DFT results

Crystal & Symmetry & Case & Method & Remark & Result \\
\hline
CuZr$_{4}$Mg & P4/mmm & - & v2-sregTM & - & density of states within about 0.4 eV of the Fermi level 0.848 states/eV per atom \\
La3Cu2Zn7 & C2/m & Pd substituting for Cu, 1 in 6 & PBEsol & - & density of states within about 0.4 eV of the Fermi level 0.616 states/eV per atom \\
Sn$_{4}$AuPd$_{2}$ & R$\bar{3}$m & (0001) face, slab thickness = 9.2 Å & r2SCAN & - & work function 4.15 eV \\
In$_{3}$Ti$_{4}$ & P6$_{3}$/m & - & r2SCAN+D3(BJ)-ATM & doubtful: it includes the strain energy of another functional's geometry & formation energy -0.16 eV per atom \\
VH$_{4}$O$_{2}$Cl$_{2}$ & C2/m & neutral Cl interstitial (Cl$_{\mathrm{i}}$), 45 atoms per supercell & HSE06 & not the ground state & theoretical widest gap near the Fermi level 2.845 eV; net spin moment of the cell 14 μB; largest spin moment on one atom 2.337 μB \\
MgIrO4 & P21/c & (001) surface, 5.0 Å film & SG4 & - & work function 5.51 eV \\
YSiO & R-3m & (11-20) surface, 5.6 Å film & PBEsol & - & work function 3.52 eV \\
GaAlGe$_{4}$Sb$_{2}$ & I$\bar{4}$ & - & HSE06 & - & formation energy 0.00 eV per atom \\